First-principles data

When Re2 cluster adsorbed on the clean (-111) surface of monoclinic HfO2 (most stable configuration found, no reaction with the surface) is calculated with rev-vdW-DF2 (remark: the same calculation in r2SCAN+rVV10 missed its lab check; rests on an intact structure that is metastable against reacting with the surface), the cluster binding energy per atom vs. separated adatoms on the surface (positive = bound) is 1.61 eV, the single-atom removal energy, referenced to an isolated adatom on the surface is 3.23 eV, the per-atom energy with the bulk metal as zero is 4.28 eV and the cluster binding energy per atom with respect to atoms in vacuum (> 0 if bound) is 3.80 eV.
We ran rev-vdW-DF2 on Mn_6/ML-MoTe2 (ML = monolayer) (most stable configuration found, no reaction with the surface) (remark: the same calculation in r2SCAN+rVV10 missed its lab check; an atom lies within the surface; includes the cost of raising sunken adatoms to the surface; rests on an intact structure that is metastable against reacting with the surface; its magnetic state differs between methods) and found that its cluster binding energy per atom vs. separated adatoms on the surface (positive = bound) is -0.98 eV.
We ran r2SCAN+rVV10 on Au_3 on Si(111) terminated with 1 ML CH3, counted as one CH3 per top Si atom (most stable configuration found, no reaction with the surface) (remark: this method missed its lab check; may include a change of the surface itself; an atom lies within the surface; includes the cost of raising sunken adatoms to the surface; the intact adatom is only metastable; rests on an intact structure that is metastable against reacting with the surface) and found that its cluster binding energy per atom vs. separated adatoms on the surface (positive = bound) is 1.01 eV and its single-atom removal energy, referenced to an isolated adatom on the surface is 1.04 eV.
When a 5-atom niobium nucleus on clean TiN(111) (Ti-terminated) (most stable configuration found, no reaction with the surface) is calculated with RPBE (remark: the same calculation in r2SCAN+rVV10 missed its lab check; the program warned about an electronic state; the slab's magnetism may be an artefact), the cluster binding energy per atom vs. separated adatoms on the surface (positive = bound) is 0.77 eV and the single-atom removal energy, referenced to an isolated adatom on the surface is 0.84 eV.
We ran r2SCAN+rVV10 on a cluster of 3 Zn atoms on α-cristobalite SiO2(101) with 4.9 surface F per nm² (most stable configuration found, no reaction with the surface) (remark: this method missed its lab check; the flat form isn't level) and found that its cluster binding energy per atom vs. separated adatoms on the surface (positive = bound) is 0.13 eV, its single-atom removal energy, referenced to an isolated adatom on the surface is 0.31 eV, its per-atom energy with the bulk metal as zero is 1.42 eV and its cluster binding energy per atom with respect to atoms in vacuum (> 0 if bound) is 0.27 eV.
When Pd_2 cluster on the clean ZrN(100) surface (most stable configuration found, no reaction with the surface) is calculated with r2SCAN+rVV10 (remark: this method missed its lab check), the cluster binding energy per atom vs. separated adatoms on the surface (positive = bound) is 0.25 eV, the single-atom removal energy, referenced to an isolated adatom on the surface is 0.50 eV and the cluster binding energy per atom with respect to atoms in vacuum (> 0 if bound) is 3.72 eV.
When Zn_6 cluster on the clean TiC(100) surface (most stable configuration found, no reaction with the surface) is calculated with RPBE (remark: the same calculation in r2SCAN+rVV10 missed its lab check; a larger cell may hold a lower, longer shape), the cluster binding energy per atom vs. separated adatoms on the surface (positive = bound) is 0.39 eV, the single-atom removal energy, referenced to an isolated adatom on the surface is 0.47 eV, the per-atom energy with the bulk metal as zero is 0.31 eV, the cluster binding energy per atom with respect to atoms in vacuum (> 0 if bound) is 0.43 eV, the binding energy relative to separate adsorbed clusters of 4 and 2 atoms (positive if bound) is 0.68 eV and the binding energy relative to separate adsorbed clusters of 3 and 3 atoms (positive if bound) is 0.64 eV.
When the Ir_6 cluster on fluorinated α-Al2O3(0001) (15.3 bridging F/nm²) (most stable configuration found, no reaction with the surface) is calculated with rev-vdW-DF2 (remark: the same calculation in r2SCAN+rVV10 missed its lab check), the cluster binding energy per atom vs. separated adatoms on the surface (positive = bound) is 4.17 eV, the single-atom removal energy, referenced to an isolated adatom on the surface is 5.84 eV, the per-atom energy with the bulk metal as zero is 3.37 eV, the cluster binding energy per atom with respect to atoms in vacuum (> 0 if bound) is 4.34 eV, the binding energy relative to separate adsorbed clusters of 4 and 2 atoms (positive if bound) is 5.75 eV and the binding energy relative to separate adsorbed clusters of 3 and 3 atoms (positive if bound) is 7.20 eV.
We ran r2SCAN+rVV10 on a supported Sn_6 cluster on 1L PtSe2 (1T polytype) (most stable configuration found, no reaction with the surface) (remark: this method missed its lab check) and found that its cluster binding energy per atom vs. separated adatoms on the surface (positive = bound) is 1.19 eV, its single-atom removal energy, referenced to an isolated adatom on the surface is 1.73 eV, its cluster binding energy per atom with respect to atoms in vacuum (> 0 if bound) is 2.83 eV, its binding energy relative to separate adsorbed clusters of 4 and 2 atoms (positive if bound) is 2.11 eV and its binding energy relative to separate adsorbed clusters of 3 and 3 atoms (positive if bound) is 1.95 eV.
When a 2-atom Ir nanocluster on Mo(110) with O occupying threefold hollows in a (2×1) superstructure at 50% of a monolayer (lowest-energy configuration found, surface reaction allowed) is calculated with PBEsol (remark: the same calculation in r2SCAN+rVV10 missed its lab check; may include a change of the surface itself; it reacts with the surface, and a lower structure may well be missing), the cluster binding energy per atom vs. separated adatoms on the surface (positive = bound) is 0.22 eV.
When Pd_2/ML-MoSe2 (ML = monolayer) (most stable configuration found, no reaction with the surface) is calculated with PBEsol (remark: the same calculation in r2SCAN+rVV10 missed its lab check), the cluster binding energy per atom vs. separated adatoms on the surface (positive = bound) is 0.05 eV, the single-atom removal energy, referenced to an isolated adatom on the surface is 0.09 eV, the per-atom energy with the bulk metal as zero is 1.81 eV and the cluster binding energy per atom with respect to atoms in vacuum (> 0 if bound) is 2.64 eV.
We ran HSE06+D3(BJ)//r2SCAN+rVV10 on a supported Mg_2 cluster on 1L HfS2 (1T polytype) (most stable configuration found, no reaction with the surface) (remark: the same calculation in r2SCAN+rVV10 missed its lab check; the program warned about an electronic state) and found that its cluster binding energy per atom vs. separated adatoms on the surface (positive = bound) is -0.06 eV, its single-atom removal energy, referenced to an isolated adatom on the surface is -0.11 eV and its cluster binding energy per atom with respect to atoms in vacuum (> 0 if bound) is 1.23 eV.
We ran PBEsol on a 2-atom Mo cluster on bare monoclinic ZrO2(-111) (lowest form found, unreacted with the surface) (remark: the same calculation in r2SCAN+rVV10 missed its lab check; rests on an intact structure that is metastable against reacting with the surface) and found that its cluster binding energy per atom vs. separated adatoms on the surface (positive = bound) is 1.66 eV and its single-atom removal energy, referenced to an isolated adatom on the surface is 3.32 eV.
When the Co_n cluster (n = 2) on a clean wurtzite ZnO(10-10) slab (most stable configuration found, no reaction with the surface) is calculated with rev-vdW-DF2 (remark: the same calculation in r2SCAN+rVV10 missed its lab check; rests on an intact structure that is metastable against reacting with the surface), the cluster binding energy per atom vs. separated adatoms on the surface (positive = bound) is 0.53 eV, the single-atom removal energy, referenced to an isolated adatom on the surface is 1.05 eV, the per-atom energy with the bulk metal as zero is 2.06 eV and the cluster binding energy per atom with respect to atoms in vacuum (> 0 if bound) is 3.11 eV.
When a 5-atom Ni cluster on bare distorted cubic TaN(100) (most stable configuration found, no reaction with the surface) is calculated with r2SCAN+rVV10 (remark: this method missed its lab check; the slab's magnetism may be an artefact; a soft, vacancy-free slab, unlike the real crystal), the cluster binding energy per atom vs. separated adatoms on the surface (positive = bound) is 0.56 eV and the single-atom removal energy, referenced to an isolated adatom on the surface is 0.83 eV.
When a 2-atom Al cluster on bare GaN(10-10) (lowest form found, unreacted with the surface) is calculated with r2SCAN+rVV10 (remark: this method missed its lab check; the intact adatom is only metastable), the cluster binding energy per atom vs. separated adatoms on the surface (positive = bound) is 0.31 eV and the single-atom removal energy, referenced to an isolated adatom on the surface is 0.62 eV.